{"compound": "58.5SiO2–17Al2O3–24.6HfO2 glass (mol%)", "method": "r2SCAN+rVV10", "remark": "a learned potential made the glass", "mean Born charge of Al [e]": 2.82, "mean Born charge of Hf [e]": 4.43, "mean Born charge of O [e]": -1.82, "mean Born charge of Si [e]": 3.29}
{"compound": "Ge30As5Se65 glass", "method": "r2SCAN+rVV10", "remark": "a learned potential made the glass", "mean Born charge of As [e]": 1.37, "mean Born charge of Ge [e]": 2.35, "mean Born charge of Se [e]": -1.20}
{"compound": "49.5ZrO2–25.8HfO2–17.2TiO2–7.5Lu2O3 glass (mol%)", "method": "r2SCAN+rVV10", "remark": "a learned potential made the glass", "mean Born charge of Hf [e]": 5.07, "mean Born charge of Lu [e]": 3.92, "mean Born charge of O [e]": -2.52, "mean Born charge of Ti [e]": 4.63, "mean Born charge of Zr [e]": 5.13}
{"compound": "69ZrO2–26SiO2–5HfO2 glass (mol%)", "method": "r2SCAN+rVV10", "remark": "a learned potential made the glass", "mean Born charge of Hf [e]": 5.12, "mean Born charge of O [e]": -2.34, "mean Born charge of Si [e]": 3.62, "mean Born charge of Zr [e]": 5.05}
{"compound": "Sb27Ge17Se56 glass", "method": "r2SCAN+rVV10", "remark": "a learned potential made the glass", "mean Born charge of Ge [e]": 2.25, "mean Born charge of Sb [e]": 2.73, "mean Born charge of Se [e]": -2.01}
{"compound": "64.6TiO2–31.2HfO2–4.2Ta2O5 glass (mol%)", "method": "r2SCAN+rVV10", "remark": "a learned potential made the glass", "mean Born charge of Hf [e]": 5.34, "mean Born charge of O [e]": -2.57, "mean Born charge of Ta [e]": 6.37, "mean Born charge of Ti [e]": 5.09}
{"compound": "72Al2O3–28Ta2O5 glass (mol%)", "method": "r2SCAN+rVV10", "remark": "a learned potential made the glass", "mean Born charge of Al [e]": 2.94, "mean Born charge of O [e]": -1.99, "mean Born charge of Ta [e]": 5.04}
{"compound": "Hf0.67Al0.33O1.475N0.24 glass", "method": "r2SCAN+rVV10", "remark": "a learned potential made the glass", "mean Born charge of Al [e]": 2.96, "mean Born charge of Hf [e]": 4.79, "mean Born charge of N [e]": -2.89, "mean Born charge of O [e]": -2.36}
{"compound": "B59N30H11 glass (ρ = 1.821 g/cm³)", "method": "r2SCAN+rVV10", "remark": "a learned potential made the glass", "mean Born charge of B [e]": 1.11, "mean Born charge of H [e]": -0.15, "mean Born charge of N [e]": -2.12}
{"compound": "C50H50 glass (ρ = 1.738 g/cm³)", "method": "r2SCAN+rVV10", "remark": "a learned potential made the glass", "mean Born charge of C [e]": -0.02, "mean Born charge of H [e]": 0.02}
{"compound": "In13Se87 glass", "method": "r2SCAN+rVV10", "remark": "a learned potential made the glass", "mean Born charge of In [e]": 2.91, "mean Born charge of Se [e]": -0.43}
{"compound": "Ge30Te26S24Se20 glass", "method": "r2SCAN+rVV10", "remark": "a learned potential made the glass", "mean Born charge of Ge [e]": 2.43, "mean Born charge of S [e]": -1.67, "mean Born charge of Se [e]": -1.35, "mean Born charge of Te [e]": -0.25}
{"compound": "72.3ZnO–21.3WO3–6.4In2O3 glass (mol%)", "method": "r2SCAN+rVV10", "remark": "a learned potential made the glass", "mean Born charge of In [e]": 3.35, "mean Born charge of O [e]": -2.01, "mean Born charge of W [e]": 5.20, "mean Born charge of Zn [e]": 2.18}
{"compound": "amorphous As44Ge22Se34", "method": "r2SCAN+rVV10", "remark": "a learned potential made the glass", "mean Born charge of As [e]": 0.16, "mean Born charge of Ge [e]": 2.00, "mean Born charge of Se [e]": -1.51}
{"compound": "90SiO2–10CaO glass (mol%)", "method": "r2SCAN+rVV10", "remark": "a learned potential made the glass; the cells have voids", "mean Born charge of Ca [e]": 2.29, "mean Born charge of O [e]": -1.63, "mean Born charge of Si [e]": 3.18}
{"compound": "41Al2O3–29.9Li2O–29.1SiO2 glass (mol%)", "method": "r2SCAN+rVV10", "remark": "a learned potential made the glass", "mean Born charge of Al [e]": 2.59, "mean Born charge of Li [e]": 1.05, "mean Born charge of O [e]": -1.73, "mean Born charge of Si [e]": 3.05}
{"compound": "Ge8Se65Te27 glass", "method": "r2SCAN+rVV10", "remark": "a learned potential made the glass", "mean Born charge of Ge [e]": 2.44, "mean Born charge of Se [e]": -0.70, "mean Born charge of Te [e]": 0.95}
{"compound": "76.5SiO2–12.3Al2O3–7.4B2O3–3.7P2O5 glass (mol%)", "method": "r2SCAN+rVV10", "remark": "a learned potential made the glass", "mean Born charge of Al [e]": 2.69, "mean Born charge of B [e]": 2.25, "mean Born charge of O [e]": -1.60, "mean Born charge of P [e]": 3.49, "mean Born charge of Si [e]": 3.21}
{"compound": "80SiO2–14.3La2O3–5.7ZrO2 glass (mol%)", "method": "r2SCAN+rVV10", "remark": "a learned potential made the glass", "mean Born charge of La [e]": 3.93, "mean Born charge of O [e]": -1.87, "mean Born charge of Si [e]": 3.29, "mean Born charge of Zr [e]": 4.60}
{"compound": "50Sc2O3–50Ta2O5 glass (mol%)", "method": "r2SCAN+rVV10", "remark": "a learned potential made the glass", "mean Born charge of O [e]": -2.47, "mean Born charge of Sc [e]": 3.97, "mean Born charge of Ta [e]": 5.88}
{"compound": "47.1TiO2–32.5HfO2–15.7WO3–4.7Ta2O5 glass (mol%)", "method": "r2SCAN+rVV10", "remark": "a learned potential made the glass", "mean Born charge of Hf [e]": 5.44, "mean Born charge of O [e]": -2.51, "mean Born charge of Ta [e]": 6.04, "mean Born charge of Ti [e]": 5.09, "mean Born charge of W [e]": 6.40}
{"compound": "64.4HfO2–13Al2O3–22.6MgO glass (mol%)", "method": "r2SCAN+rVV10", "remark": "a learned potential made the glass", "mean Born charge of Al [e]": 2.91, "mean Born charge of Hf [e]": 4.76, "mean Born charge of Mg [e]": 2.15, "mean Born charge of O [e]": -2.27}
{"compound": "75.8SiO2–15.5Li2O–8.7B2O3 glass (mol%)", "method": "r2SCAN+rVV10", "remark": "a learned potential made the glass", "mean Born charge of B [e]": 2.25, "mean Born charge of Li [e]": 1.05, "mean Born charge of O [e]": -1.61, "mean Born charge of Si [e]": 3.17}
{"compound": "54SiO2–26MgO–20TiO2 glass (mol%)", "method": "r2SCAN+rVV10", "remark": "a learned potential made the glass", "mean Born charge of Mg [e]": 2.13, "mean Born charge of O [e]": -1.83, "mean Born charge of Si [e]": 3.37, "mean Born charge of Ti [e]": 4.09}